## Rb2MgSiO4 in I-4
r²SCAN results
net magnetization: 0.00 Bohr magnetons per atom

## Sn2(BO3)Br in P321
r2SCAN+rVV10 results
net magnetization: 0.00 Bohr magnetons per atom

## F8Ge3 in C2/m
r²SCAN results
net magnetization: 0.00 Bohr magnetons per atom

## Ac2NNbO4 in Pnma
r2SCAN+rVV10 results
net magnetization: 0.00 Bohr magnetons per atom

## chalcopyrite AgInS2 in I-42d
HSE results
net magnetization: 0.00 Bohr magnetons per atom

## 2H-NbSe2
r2SCAN+rVV10 results
remark: the magnetic order is undecided
net magnetization: 0.29 Bohr magnetons per atom

## ITl in Cmcm
r²SCAN results
net magnetization: 0.00 Bohr magnetons per atom

## clinosafflorite (As2Co)
r²SCAN results
net magnetization: 0.00 Bohr magnetons per atom

## AsI3 in P6_3/mmc
r2SCAN+D4 results
net magnetization: 0.00 Bohr magnetons per atom

## P2Se6Sn2 in R-3
HSE06+D3 results
net magnetization: 0.00 Bohr magnetons per atom

## CaSn(AsO4)2 in C2/m
r²SCAN results
net magnetization: 0.00 Bohr magnetons per atom

## Rb3As in P63/mmc
r²SCAN results
net magnetization: 0.00 Bohr magnetons per atom

## Cd6O8Pd in Fm-3m
HSE results
net magnetization: 0.00 Bohr magnetons per atom

## K2AuAs in Cmcm
r2SCAN+rVV10 results
net magnetization: 0.00 Bohr magnetons per atom

## HgTh2N2Te2 in P42/nmc
HSE results
net magnetization: 0.00 Bohr magnetons per atom

## WSeBr4 in Cc
r2SCAN+rVV10 results
net magnetization: 0.00 Bohr magnetons per atom